Computed values

BiCaF6 (P3) by WC (remark: doubtful: it includes the strain energy of another functional's geometry) => formation energy from the elements -2.69 eV atom⁻¹
HgPbSTe (R3m) by WC => formation energy from the elements -0.13 eV atom⁻¹
Pd2ZrMg (P4/mmm) by TM => formation energy from the elements -0.60 eV atom⁻¹
NbNi7 (Fm-3m) by DFT-r2SCAN (remark: doubtful: it includes the strain energy of another functional's geometry) => formation energy from the elements -0.05 eV atom⁻¹